DFT results

formula & case & theory & remark & result \\
\hline
gaseous NsBu2⁻ & singlet, anion of: di-sec-butylaminyl radical & ωB97X-D3(BJ) & - & shortest C–H bond length 1.101 Å; longest C-H bond 1.130 Å; shortest C–C bond distance 1.526 Å; bond length r$_{max}$(C–C) 1.552 Å; C-N bond distance 1.427 Å \\
the reaction RuCl2(CO)2* → RuCl2(CO)* + CO* on Ru(0001) precovered with 9.8 O per nm² & 1.02 nm² cell & r2SCAN+rVV10//rev-vdW-DF2 & this method puts whole depositions too far uphill; the layer rearranges into a higher form than its reference, and a lower one may exist & reaction energy with each species adsorbed separately -0.37 eV \\